First-principles data

Formula; Symmetry; Theory; E_f [eV per atom]
K2AuOH; P21/m; DFT (r2SCAN); -0.97